First-principles data

crystal  symmetry  system  functional  remark  result  lab value
Mg5FeS6  C2/m  -  optB88-vdW  -  density of states within about 0.4 eV of the Fermi level 0.341 states/eV per atom; spin polarisation near the Fermi level -98.61 %; largest spin moment on one atom 3.354 μB  -
MnCu2Zn  P4/mmm, no. 123  -0.5% biaxial strain parallel to (001)  PBEsol  -  density of states within about 0.4 eV of the Fermi level 0.634 states/eV per atom; largest spin moment on one atom 3.147 μB; energy relative to the unstrained cell 0.174 meV/atom; mean in-plane stress, positive in tension -0.210 GPa  -
Ba8Cu3Pd3Zn2  P1, no. 1  -  PBEsol  -  density of states within about 0.4 eV of the Fermi level 0.708 states/eV per atom  -
NiCu10Al3  P3m1, no. 156  -  PBEsol  -  density of states within about 0.4 eV of the Fermi level 0.410 states/eV per atom  -
TiV2SnS8  P2/m, no. 10  -  BEEF-vdW  doubtful: it relaxed to a cell whose proportions differ from the given one's by over 8%  density of states within about 0.4 eV of the Fermi level 0.516 states/eV per atom; spin polarisation near the Fermi level 72.20 %; largest spin moment on one atom 1.101 μB  -
SbB7P6As2  P3m1, no. 156  -  r2SCAN  -  density of states within about 0.4 eV of the Fermi level 0.060 states/eV per atom  -
Ti2CrCN2  Fmm2  at 12 GPa  PBEsol  -  density of states within about 0.4 eV of the Fermi level 0.346 states/eV per atom; largest spin moment on one atom 1.757 μB  -
MnPt3  P4/mmm  -  AM05  -  density of states within about 0.4 eV of the Fermi level 0.899 states/eV per atom; largest spin moment on one atom 3.314 μB  MnPt3 (Pm-3m): ordered moment 3.72 μB (for Mn, Mn site, incompletely ordered alloy, polarized neutron diffraction)